1. CsAg3S2 (C2/m), element: Ag, temperature: 600, vacancies: 0: PET-MAD, by classical dynamics Ea for Ag diffusion (perfect crystal, uMLIP-MD) 0.62 eV